Simulation summary

formula  case  method  remark  result
pair of neutral Lu and Pt atoms in vacuum  lowest state identified, atoms colliding head-on, vs. initial relative kinetic energy  scalar-relativistic r²SCAN  not checked against measurements  turning-point distance for a collision energy of 300 eV 0.983 angstrom; turning-point distance for a collision energy of 1000 eV 0.760 angstrom; turning-point distance for a collision energy of 3000 eV 0.579 angstrom
otherwise H-terminated Si(001)-(2×1)  reaction GeH3Cl(g) → GeH3* + Cl* (dissociative adsorption) at the two atoms of one dimer (bare Si and bare Si), computational cell spanning 2.36 nm^2  r²SCAN+rVV10  not checked against measurements  binding energy of the reactant to the surface (negative if bound) -0.55 eV; reaction energy ΔE_r with respect to the isolated reactants -2.87 eV
amorphous InGaZnO4 (a-InGaZnO4)  Zn atom (bonded to 4 O; to 5 O without the defect; 2.42 Å from the defect) at an O vacancy holding one H (charge -1; as H on metal; the missing O was bonded to 1 In, 1 Ga and 2 Zn; nearest metals Ga at 1.7 Å, Zn at 2.0 Å, Zn at 2.4 Å, In at 3.1 Å and Ga at 3.2 Å)  r²SCAN  not checked against measurements; a learned potential made the glass; it may ionize in a larger cell; metals trap two of the electrons, and in HSE06 such forms are almost never as stable as charge +1; without the cell's charged background, about 0.2 eV higher per unit of positive charge; with the core hole its sign may differ  initial-state Zn 1s core-level binding energy shift relative to the Zn average in the defect-free film -0.31 eV; initial-state contribution to the Zn 1s binding energy shift, referenced to the same atom with no defect present -0.15 eV
Cu (111), bare  inhibitor layer of iodoethane (bound by EtI → C2H5* + I*), inhibitor coverage 0.7 nm⁻² (molecules), 1.48 nm² cell  r²SCAN+rVV10  -  Φ 4.59 eV